DFT results

[HSE06 + SOC] tetragonal In2WO6 (P4_2/mnm), holes in the valence band: Seebeck coefficient (1e+18 cm⁻³ doping, 300 K) = 579 uV/K, Seebeck coefficient (1e+19 cm⁻³ doping, 300 K) = 382 uV/K, Seebeck coefficient (1e+20 cm⁻³ doping, 300 K) = 194 uV/K, Seebeck coefficient (1e+21 cm⁻³ doping, 300 K) = 61 uV/K
[r2SCAN+U] rhombohedral CoGeF6 (R-3), T = 300 K: a-axis lattice thermal conductivity = 5.7 W/mK, LTC along the b-axis = 5.7 W/mK, lattice thermal conductivity κl in the c direction = 7.8 W/mK
[r²SCAN] Ca2CuFeO3S (P4/nmm): E_f = -2.1 eV per atom
[r2SCAN+U+rVV10 and HSE06] triclinic AgCoF6 (P-1): vibrational frequency with the highest IR intensity = 651 cm-1, IIR of the strongest band = 543 km/mol, ΣI_IR = 2311 km/mol, highest longitudinal-optic (LO) polar mode frequency = 725 cm-1
[r2SCAN + SOC] cubic hafnium(IV) nitride (I-43d), electrons as charge carriers: maximum power factor divided by relaxation time at 300 K = 5.1 ×10¹⁰ W/(m K² s), maximum power factor divided by relaxation time at 600 K = 14 ×10¹⁰ W/(m K² s), maximum power factor divided by relaxation time at 900 K = 25 ×10¹⁰ W/(m K² s)
[r²SCAN] low-cristobalite aluminum orthophosphate: max. thickness-shear k² = 3.7 %, max. e31,f (clamped film) = 0.27 C/m2, maximum energy harvesting figure of merit = 2.2 GPa
[r²SCAN] orthorhombic ZrNiGe (Pnma): relative change in cell parameter a (%) for a relative volume change of 1% = 0.37, Δb/b (%) per 1% ΔV/V = 0.31, percent change in lattice parameter c per 1% change in volume = 0.32
[r2SCAN and r2SCAN+rVV10] monoclinic BaSnS2 (P2_1/c): highest longitudinal-optic (LO) polar mode frequency = 309 cm-1
[r²SCAN] NaGeSbO5 (C2/c): static dielectric constant κ = 9
[r²SCAN] chalcopyrite LISe: no = 2.293, n (E ∥ c) = 2.362; vs observed: LiInSe2 (Pna21): refractive index 2.2977 (single crystal, at 1000 nm, least principal value, as-grown crystal, n_X), refractive index 2.5178 (single crystal, at 550 nm, middle principal value, as-grown crystal, n_Y)
[r2SCAN + SOC] CaAl2Si2O8 (P21), electrons: Seebeck coefficient (1e+18 cm⁻³ doping, 300 K) = -406 uV/K, Seebeck coefficient (1e+19 cm⁻³ doping, 300 K) = -216 uV/K, Seebeck coefficient (1e+20 cm⁻³ doping, 300 K) = -69 uV/K
[r²SCAN] monoclinic Ho(SeO3)F (P2_1/c): vibrational free energy F_vib at T = 50 K = 62 meV/atom, vibrational free energy F_vib at T = 100 K = 60 meV/atom, vibrational free energy F_vib at T = 200 K = 48 meV/atom, vibrational free energy F_vib at T = 298 K = 29 meV/atom, vibrational free energy F_vib at T = 600 K = -67 meV/atom, vibrational free energy F_vib at T = 1000 K = -250 meV/atom
[r²SCAN] Ca3Ga2Si3O12 (Ia-3d) (remark: without LO-TO splitting): maximum zone-center phonon frequency (no LO-TO splitting) = 998 cm-1
[r²SCAN] hexagonal LuNi2Al3 (P6/mmm): ρ (I ∥ a) at 300 K = 18 μΩ·cm, ρ (I ∥ c) at 300 K = 9.8 μΩ·cm
[r²SCAN] Sr11Ir4O24 (I41/a) (remark: may be too low, without LO-TO splitting): max. phonon frequency = 740 cm-1
[r²SCAN] hexagonal Mg2Sn3O8 (P6_3mc): no = 1.932, n (E ∥ c) = 1.755
[r²SCAN] AcHS (P63/mmc): Ac-projected ⟨ωph⟩ = 94 cm-1, H-projected ⟨ωph⟩ = 928 cm-1, S-projected ⟨ωph⟩ = 204 cm-1
[r2SCAN+rVV10] orthorhombic Ag2GeTe2S (Cmc2_1) (remark: without LO-TO splitting): maximum zone-center phonon frequency (no LO-TO splitting) = 321 cm-1
[HSE06 + SOC] tetragonal Sr5Bi3F (I4/mcm): intrinsic a-axis thermopower at 300 K = 32 uV/K, intrinsic a-axis thermopower at 600 K = 60 uV/K, intrinsic a-axis thermopower at 900 K = 71 uV/K, Seebeck coefficient along c at zero doping and T = 300 K = -122 uV/K, Seebeck coefficient along c at zero doping and T = 600 K = -152 uV/K, Seebeck coefficient along c at zero doping and T = 900 K = -175 uV/K
[r2SCAN and r2SCAN+rVV10] hexagonal AcCl3 (actinium trichloride) (P6_3/m): highest longitudinal-optic (LO) polar mode frequency = 234 cm-1
[r²SCAN] orthorhombic SrAlB3O7 (Cmme), T = 600 K: percentage ratio of third-order to harmonic forces under classical thermal sampling = 15, percentage of the inverse lifetime of heat-carrying phonons due to four-phonon collisions = 10, percentage of κ_lat carried by phonon coherences = 18
[r2SCAN+rVV10 and r2SCAN] orthorhombic In4As3P (Pmm2): 11 component of the elastic stiffness tensor in Voigt notation = 109 GPa, 12 component of the elastic stiffness tensor in Voigt notation = 28.9 GPa, 13 component of the elastic stiffness tensor in Voigt notation = 50.0 GPa, 22 component of the elastic stiffness tensor in Voigt notation = 109 GPa, 23 component of the elastic stiffness tensor in Voigt notation = 50.0 GPa, 33 component of the elastic stiffness tensor in Voigt notation = 88.3 GPa
[r2SCAN+rVV10] CsDyCdTe3 (Cmcm): max. phonon frequency = 174 cm-1, highest Γ-point LO phonon wavenumber = 174 cm-1, ⟨ωph⟩ = 89 cm-1, Debye temperature ΘD based on the mean phonon frequency ⟨ω⟩ = 171 K, largest phonon band gap = 0 cm-1, vibrational zero-point energy = 16.5 meV/atom
[r2SCAN + SOC] tetragonal KCdSb (P4/nmm), holes in the valence band (remark: The undoped crystal's own electrons and holes change the coefficient by 10 μV/K or more up to 10²⁰ per cm³ at 300 K, up to 10²⁰ at 600 K and up to 10²⁰ at 900 K, and the second set's often at heavier doping and lower temperature too. Those values, of which some even have their sign reversed, hang on the gap, and on giving electrons and holes the same relaxation time. r2SCAN usually makes a gap too narrow. HSE06 gives these bands a gap of 0.14 eV): Seebeck coefficient (1e+18 cm⁻³ doping, 600 K) = -37 uV/K, Seebeck coefficient (1e+19 cm⁻³ doping, 600 K) = -30 uV/K, Seebeck coefficient (1e+20 cm⁻³ doping, 600 K) = 45 uV/K, Seebeck coefficient (1e+21 cm⁻³ doping, 600 K) = 67 uV/K